We ran PBE on ordered Sn0.25Ge0.5Si0.25O2 in Pm and found that its mass density is 5.829 g/cm^3, its ⟨dNN⟩ is 1.882 angstrom, its lattice constant a is 4.492 angstrom, its length of lattice vector b is 2.942 angstrom, its unit cell dimension c is 9.055 angstrom and its ∠(a, c) of the conventional cell is 90.70 °. When a (11-20)-oriented surface of ordered Ga0.75Al0.25As0.75Sb0.25 in P3m1 (8.3-Å-thick slab) is calculated with PET-OMAD-S (machine-learned potential), the surface energy per unit area is 0.54 J/m². We ran PBEsol on MgCdHgTe3 in Imm2 (remark: doubtful) and found that its average electronic part of the relative permittivity is 10.39 and its static refractive index n(0) averaged over directions is 3.223. When a (11-20)-oriented surface of SnGe2SeTe2 in P3m1 (4.1-Å-thick slab) is calculated with HSE06, the calculated minimum vertical band gap is 1.210 eV. When a (11-20)-oriented surface of cadmium silicon diarsenide in R3m (4.2-Å-thick slab) is calculated with PBE, the electron affinity (EA) is 4.34 eV. When CdSiAs2 (chalcopyrite, I-42d) is measured, the electron affinity is 3.85 eV. When W2MoSi3Ge3 in C2 is calculated with PBEsol, the calculated band gap is 0.00 eV. When Sr16GaHg15 in Fm-3m is calculated with r²SCAN, the density of states N(E) averaged over approximately EF ± 0.4 eV is 0.643 states/eV per atom. We ran r²SCAN on a (110)-oriented surface of aluminium arsenide (18.1-Å-thick slab) (remark: doubtful: it includes the strain energy of another functional's geometry) and found that its surface energy per unit area is 0.87 J/m². When a (11-20)-oriented surface of GaAlNP in P3m1 (7.0-Å-thick slab) is calculated with r²SCAN, the surface energy per unit area is 0.44 J/m². When the (010) surface of orthorhombic ZnSb in Pbca (3.8 Å film) is calculated with PBEsol, the ⟨dNN⟩ is 2.542 angstrom, the film thickness measured between the outermost atomic centers is 2.128 angstrom and the shortest interatomic contact is 2.493 angstrom. When a neutral H interstitial in LiNbO2 in P63/mmc (under +1% of biaxial strain in the (0001) plane, 32-atom cell, from the pure elements) is calculated with PBE, the defect formation enthalpy ΔHf is 2.35 eV. When As_{Si} (site 3 of 11) in GeSi11 in P3m1 (1 in every 33 substituted) is calculated with PET-OMat-S (machine-learned potential), the energy of substitution is 0.36 eV. We ran WC on a (110)-oriented surface of zincblende Si0.5Ge0.5 (9.9 Å slab, dangling bonds saturated with H) and found that its calculated band gap is 1.03 eV. Measurements on Si0.5Ge0.5 (alloy, amorphous) find an optical gap of 1.45 eV (film, hydrogenated a-Si,Ge:H, about 50 at.% Ge, glow discharge, Tauc plot). We ran PET-MAD-S 1.6 (machine-learned potential) on Al_{Cd} in hcp cadmium metal (1 in every 36 substituted) and found that its energy of substitution is 0.57 eV. We ran HSE06 on I_{Te} (site 1 of 2) in ordered AlTe0.5Se0.5 in P3m1 (1 in every 8 substituted) (remark: doubtful: the run may have ended in a false, metastable or unconverged electronic or spin state) and found that its calculated largest eigenvalue gap in the neighborhood of the Fermi level is 0.714 eV, its calculated HOMO-LUMO gap is 0.000 eV, its net spin magnetization integrated over the cell is 0.500 μB and its largest on-site spin moment is 0.026 μB. When ordered Ba0.5Sr0.5TiO3 in Fm-3m is calculated with PBEsol (remark: doubtful), the reciprocal of the direction-averaged inverse hole effective mass is 1.109 m_0. When a (001)-oriented surface of NiSeS in P21/c (11.4-Å-thick slab) is calculated with PBE, the calculated band gap is 0.00 eV. We ran PBEsol on VW3 in Fm-3m and found that its mass density is 16.66 g/cm^3, its ⟨dNN⟩ is 2.692 angstrom, its lattice constant a is 6.217 angstrom, its mean separation ⟨d⟩ between vanadium and its 8 closest neighbors is 2.692 angstrom and its mean separation ⟨d⟩ between tungsten and its 8 closest neighbors is 2.692 angstrom. We ran PBE0@PBE on a (10-11)-oriented surface of akimotoite (magnesium metasilicate) (7.9-Å-thick slab) and found that its ionization energy is 7.29 eV. We ran PBEsol on TiCo2NiSi5 in Imm2 and found that its density of states N(E) averaged over approximately EF ± 0.4 eV is 0.390 states/eV per atom. We ran PBEsol on a neutral Sr vacancy in Sr2NbTiO6 in P4/mmm (30-atom cell, from the pure elements) and found that its defect formation enthalpy ΔHf is 3.53 eV. When an isolated sheet of zirconium(IV) telluride in P-3m1 (3 layers thick) is calculated with PBE, the work function φ is 4.83 eV. When RuCu4Al10 in R-3m is calculated with MACE-MPA-0 (machine-learned potential), the B0 is 100 GPa. When a (100)-oriented surface of tetragonal tungstic oxide in P4/ncc (5.3-Å-thick slab) is calculated with LDA (remark: doubtful: it includes the strain energy of another functional's geometry), the surface energy per unit area is 1.14 J/m². When the (100) surface of Cd3F2Br4 in I4/mmm (8.1 Å film) is calculated with PBE+D4, the ionization energy is 7.33 eV. We ran PBE on yttrium nickel borocarbide in I4/mmm and found that its density of states N(E) averaged over approximately EF ± 0.2 eV is 0.493 states/eV per atom. When HfTi2N3 in P-3m1 is calculated with PBE+rVV10L, the density of states N(E) averaged over approximately EF ± 0.4 eV is 0.363 states/eV per atom. When the (010) surface of Mn2PAs in Pmc21 (11.8 Å film) is calculated with AM05 (remark: doubtful: it includes the strain energy of another functional's geometry), the surface energy per unit area is 2.26 J/m². We ran MACE-MPA-0 (machine-learned potential) on VCoSi in Pnma and found that its enthalpy of formation is -0.59 eV/atom. We ran PET-OMat-S (machine-learned potential) on a (110)-oriented surface of cubic potassium silicofluoride (5.7-Å-thick slab) and found that its surface energy per unit area is 0.18 J/m². We ran LDA on ordered InAl0.5Ga0.5MgO4 in Pm (remark: doubtful) and found that its reciprocal of the direction-averaged inverse hole effective mass is 4.748 m_0. We ran PBEsol on a (100)-oriented surface of Hg2MgSTe2 in Imm2 (4.5-Å-thick slab) and found that its electron affinity (EA) is 4.24 eV.